First-principles data

With r²SCAN, we obtain for YMnCo4 (space group #186) a net moment of 1.72 μB/atom.
With r²SCAN, we obtain for VCo2Pt2 (space group #166) (remark: the magnetic order is undecided) a net moment of 0.72 μB/atom.
Calculations on BeMnF4 (space group #88) with r²SCAN yield a net moment of 0.00 μB/atom.
Calculations on Ce2Ru5Si4 (space group #69) with r²SCAN yield a net moment of 0.16 μB/atom.
With r²SCAN, we obtain for Lu2TaO4(AsO4) (space group #82) a net moment of 0.00 μB/atom.
Calculations on EuS3 (space group #113) with r2SCAN+D3 yield a net moment of 1.75 μB/atom.
With r2SCAN+rVV10, we obtain for KBaAg2Te4 (space group #99) a net moment of 0.00 μB/atom.
With r²SCAN, we obtain for TaOsSi (space group #62) a net moment of 0.00 μB/atom.
With r2SCAN+rVV10, we obtain for K3OsN3 (space group #12) a net moment of 0.00 μB/atom.
With GGA-PBE, we obtain for rhombohedral BiAlO3 a net moment of 0.00 μB/atom.
With r2SCAN+U, we obtain for BaLaCuFeO5 (space group #47) a net moment of 0.00 μB/atom.
Calculations on Ni6GaSe2 (space group #107) with r²SCAN (remark: the magnetic order is undecided) yield a net moment of 0.03 μB/atom.